[r2SCAN] ordered Ga0.25Al0.75As0.75Sb0.25 [P3m1, trigonal]: computed band gap = 0.53 eV
[PET-MAD-S 1.6+D3(BJ) (machine-learned potential)] CaCl2 [R-3m]: mean lattice thermal conductivity at 300 K = 3.596 W/(m K), lattice thermal conductivity across the c axis at 300 K = 4.754 W/(m K), lattice thermal conductivity along the c axis at 300 K = 1.281 W/(m K), mean lattice thermal conductivity at 300 K with a single isotope of each element = 3.638 W/(m K) [measured: CaCl2 (Pnnm): thermal conductivity = 0.04 W/(cm K), or 4 W/(m K)]
[HSE06] Hf1 Pt1 Zr1 [P4/nmm, tetragonal] (remark: without LO-TO splitting): highest zone-center phonon = 233 cm-1
[HSE06] Li2PdH4 [I4/mmm]: computed band gap = 2.39 eV
[SCAN+rVV10] Xe [P63/mmc, hexagonal], at 3 GPa: volume = 43.5 Å³/atom
[r2SCAN] Fe1 Nb5 [P4/mmm, tetragonal] (remark: without LO-TO splitting): highest zone-center phonon = 241 cm-1
[HISS] FeSi [P6/mmm]: density of states within about 0.2 eV of the Fermi level = 0.290 states/eV per atom, largest spin moment on one atom = 2.740 μB
[r2SCAN] C3 Ge5 [R3m, rhombohedral]: density = 5.383 g/cm³, mean distance to the nearest neighbour = 1.927 Å, lattice constant a = 3.158 Å, lattice constant c = 42.77 Å, mean distance from the Ge site to its first shell of neighbours = 2.275 Å
[PBEsol] Fe1 Mn1 Pt2 [I-4m2, tetragonal]: volume = 13.6 Å³/atom
[PBEsol] Ag5 Pt1 [Cmmm, orthorhombic]: volume = 16.3 Å³/atom
[r2SCAN] Mg6 O8 Si1 [Fm-3m, cubic] (remark: without LO-TO splitting): highest zone-center phonon = 664 cm-1
[r2SCAN] Al1 As4 B3 [R3m, rhombohedral], at 8 GPa: volume = 14.9 Å³/atom
[PBEsol] ordered KI1.5Br0.5 [C2/m, monoclinic]: density = 3.010 g/cm³, mean distance to the nearest neighbour = 3.108 Å, lattice constant a = 9.505 Å, lattice constant b = 5.197 Å, lattice constant c = 12.77 Å, β of the conventional cell = 109.5 °
[optB86b-vdW] Al1 Ru1 Zr1 [P-62m, hexagonal]: volume = 16.9 Å³/atom
[MACE-MPA-0 (machine-learned potential)] Pd1 Ti1 Zr1 [P4/nmm, tetragonal]: bulk modulus = 123 GPa
[r2SCAN] NbV5In2 [I4/mmm]: computed band gap = 0.00 eV